clean InN(0001)-(2×2) with In adatoms, reaction PH3(g) → PH2* + H* (dissociative adsorption; PH2 goes to the In rest atom and H to the In adatom) at an adatom and the nearest rest atom (bare In and bare In), 1.30 nm² cell | r2SCAN+rVV10 (remark: its electronic state is in doubt) | bond distance of the new P-In bond in the product state 2.55 Å | bond distance of the new H-In bond in the product state 2.03 Å